Calculated properties

- In₂Pd (I4/mcm): HSE12s softest optical mode frequency at q = 0 (negative if unstable) 77.56 1/cm